| compound | space group | theory | result |
|---|---|---|---|
| MnTaVO₆ | P-31c, #163 | r2SCAN+U | m* of holes parallel to the (001) plane 2.6 m_0; c-axis hole mass m_h,c 6.3 m_0 |
| Mg₂Pd₅Te | Pbam, #55 | r2SCAN meta-GGA | formation energy per atom -0.56 eV/atom |
| Sr₂CoFeO₆ | Cmmm, #65 | r2SCAN+U | Co NQCC (absolute value) 125 MHz; highest ν_NQR(Co) 26.8 MHz; V_zz at the Fe nucleus -4.43 ×10²¹ V/m²; EFG asymmetry parameter η at the Fe site 0.32 |
| La2MnTiO6 | P21/c | r2SCAN+U | electron occupation of the 5d subshell per lanthanum atom 1.2; occupied La 5d band center relative to the valence band maximum -3.99 eV; electron occupation of the 4f subshell per lanthanum atom 0.2; occupied La 4f band center relative to the valence band maximum -3.01 eV; electron occupation of the 3d subshell per manganese atom 5.2; occupied Mn 3d band center relative to the valence band maximum -2.46 eV |